DFT results

| Compound | Case | Functional | Ionization potential [eV] |
|---|---|---|---|
| β-silicon nitride | (0001) facet, slab thickness = 5.9 Å | DFT (LDA) | 6.4 |